formula, space group, case, theory, remark, result, experiment
Sr2PbO4-type SnCd2O4, -, "Ge substitutional on Cd, with 6.25% germanium", AM05, -, calculated largest gap near E_F 0.633 eV; calculated electronic gap between occupied and empty levels 0.633 eV, -
ordered Cd0.75Hg0.25S, #215, -, PBEsol, -, calculated largest gap near E_F 0.584 eV; calculated electronic gap between occupied and empty levels 0.584 eV, -
chalcopyrite GaCuSe2, -, "Ta substitutional on Ga, substitution level 1/10", HSE06, doubtful, calculated largest gap near E_F 0.645 eV, "undoped GaCuSe2 (chalcopyrite, I-42d): band gap = 1.7 eV (298 K)"
MnKCl3, #11, "neutral K monovacancy, supercell size: 30 atoms", PBEsol, not the ground state, calculated largest gap near E_F 1.375 eV; calculated electronic gap between occupied and empty levels 0.000 eV, -
SnCa2Se4, #65, -, N12-SX, doubtful, calculated largest gap near E_F 1.241 eV, -
Cr2Se2ClI, #25, "Br substitutional on I, substitution level 1/4", HSE06, -, calculated largest gap near E_F 1.023 eV; calculated electronic gap between occupied and empty levels 1.023 eV; total magnetization of the cell 24 μB; maximum local spin moment 3.100 μB, -
PtKRbTe2, #44, -, evGW0@r2SCAN, -, calculated largest gap near E_F 2.079 eV; calculated electronic gap between occupied and empty levels 2.079 eV, -
Al5InAs6, #5, -, M06-SX, -, calculated largest gap near E_F 2.180 eV; calculated electronic gap between occupied and empty levels 2.180 eV, -
Cu3La3Sb4, #220, "Ba substitutional on La, substitution level 1/12", HSE06, -, calculated largest gap near E_F 0.475 eV; calculated electronic gap between occupied and empty levels 0.000 eV, -
α-TeO2, P41212, -, HSE03, -, calculated largest gap near E_F 3.941 eV; calculated electronic gap between occupied and empty levels 3.941 eV, optical gap = 3.75 eV (α)
rorisite (CaFCl), P4/nmm, "neutral Ca vacancy, under +1.2% of biaxial strain in the (001) plane, 24-atom cell", r2SCAN+rVV10, -, calculated largest gap near E_F 6.647 eV; calculated electronic gap between occupied and empty levels 0.000 eV, -
Au2FrAs, #11, "Si substitutional on As, substitution level 1/8", HSE06, doubtful: the cell isn't fully relaxed, calculated largest gap near E_F 1.006 eV; calculated electronic gap between occupied and empty levels 0.000 eV, -
Mg2Zn5Te7, Imm2, "neutral Mg vacancy, 28-atom cell", HSE06, "doubtful: the moment doesn't fit the electron count, so bands are partly filled on this k-mesh", calculated largest gap near E_F 1.730 eV; calculated electronic gap between occupied and empty levels 0.000 eV; total magnetization of the cell 0.999 μB; maximum local spin moment 0.232 μB, -
In7P6As, #8, -, TM, -, calculated largest gap near E_F 0.648 eV; calculated electronic gap between occupied and empty levels 0.648 eV, -
AlIn2N3, #8, -, HSE03, -, calculated largest gap near E_F 1.442 eV; calculated electronic gap between occupied and empty levels 1.442 eV, -
In2Si2O7, C2/m, "Pd substituting for In, 1 in 6", r2SCAN+rVV10, -, calculated largest gap near E_F 1.042 eV; calculated electronic gap between occupied and empty levels 0.957 eV, -